{"formula": "Ca1 Mn2 P2", "sg": "P-3m1", "xc": "HSEsol", "remark": "doubtful: it relaxed to a cell whose proportions differ from the given one's by over 8%", "volume [Å³ per atom]": 20.5}
{"formula": "Hg1 Mg1 Te4 Zn2", "sg": "I-42m", "xc": "HSE06 hybrid DFT", "volume [Å³ per atom]": 31.7}
{"formula": "Bi1 Rb1 Sr1", "sg": "P4/nmm", "xc": "HSE06 hybrid DFT", "volume [Å³ per atom]": 48.2}
{"formula": "Ge2 In1 Sb1 Se5", "sg": "P3m1", "xc": "rVV10", "volume [Å³ per atom]": 26.3}
{"formula": "Pb1 Sn1 Ti2 Zr2", "sg": "I4mm", "xc": "GGA-PBEsol", "volume [Å³ per atom]": 20.7}
{"formula": "CdZnSnSe4", "sg": "I-4", "xc": "r2SCAN+D3(BJ)", "volume [Å³ per atom]": 26.8}
{"formula": "Ge6 Sc1 Zr2", "sg": "P6/mmm", "xc": "r2SCAN meta-GGA", "volume [Å³ per atom]": 19.0}
{"formula": "Cd2La3In", "sg": "P4/mmm", "xc": "r2SCAN+rVV10", "volume [Å³ per atom]": 30.0}
{"formula": "Al3Ni2", "sg": "Cmmm", "xc": "r2SCAN meta-GGA", "volume [Å³ per atom]": 13.5}
{"formula": "Pb1 Ti1", "sg": "Cmcm", "xc": "HSE06 hybrid DFT", "volume [Å³ per atom]": 21.6}
{"formula": "La6 Lu1 O2 Sc1", "sg": "Fm-3m", "case": "(001)-plane biaxial strain: -0.5%", "xc": "rMS-RPBEl", "volume [Å³ per atom]": 27.0}
{"formula": "Ge1 Si2", "sg": "P-3m1", "case": "(0001)-plane biaxial strain: -1.5%", "xc": "Tersoff (force field)", "volume [Å³ per atom]": 20.4}